Simulation summary

## K2ZrSnTe4 (P2/m)
r2SCAN+rVV10 results
onset of interband transitions: 0.73 eV
fraction of incident sunlight absorbed by an opaque specimen: 66 %
VLT (10 nm film): 59 %
spectral width of the indefinite-permittivity range: 0.00 eV
absorptive part ε2 of the interband dielectric function averaged from 800 to 2500 nm: 8.5

## β-PbO2 (P42/mnm)
DFT-r2SCAN results
onset of interband transitions: 0.52 eV
fraction of incident sunlight absorbed by an opaque specimen: 80 %
VLT (10 nm film): 72 %
spectral width of the indefinite-permittivity range: 0.00 eV
absorptive part ε2 of the interband dielectric function averaged from 800 to 2500 nm: 2.5

## Sr3Mg4Ge4 (Immm)
DFT-r2SCAN results
onset of interband transitions: 0.34 eV
fraction of incident sunlight absorbed by an opaque specimen: 52 %
VLT (10 nm film): 17 %
spectral width of the indefinite-permittivity range: 0.00 eV
absorptive part ε2 of the interband dielectric function averaged from 800 to 2500 nm: 3.3

## AsBaZn (C2/m, #12)
r2SCAN+rVV10 results
onset of interband transitions: 0.50 eV
fraction of incident sunlight absorbed by an opaque specimen: 64 %
VLT (10 nm film): 39 %
spectral width of the indefinite-permittivity range: 0.00 eV
absorptive part ε2 of the interband dielectric function averaged from 800 to 2500 nm: 4.1